formula & symmetry & functional & average Drude plasma frequency [eV] \\
\hline
Ti6Si2B & P-62m & r²SCAN, from the Fermi surface & 2.99 \\
Y3SnN & Pm-3m & r²SCAN, from the Fermi surface & 4.17 \\
GaHf3N2 & P63/mmc & r²SCAN, from the Fermi surface & 3.12 \\
YNiGe2 & Cmcm & r²SCAN, from the Fermi surface & 4.50 \\
Hf5ZrN3 & C2/m & r²SCAN, from the Fermi surface & 3.96 \\
Hf5Ge3 & I4/mcm & r²SCAN, from the Fermi surface & 2.38 \\
Zr3Cu4Si2 & P-62m & r²SCAN, from the Fermi surface & 2.13 \\
CsPt2Bi2 & I4/mmm & r²SCAN+rVV10, from the Fermi surface & 4.38 \\
Hf3Rh & I-42m & r²SCAN, from the Fermi surface & 1.78 \\
Pd5TlP & P4/mmm & r²SCAN, from the Fermi surface & 3.26 \\
1T-SiTe2 & P-3m1 & r²SCAN+D4, from the Fermi surface & 3.37 \\
Hf4InC2 & Cmcm & r²SCAN, from the Fermi surface & 3.61 \\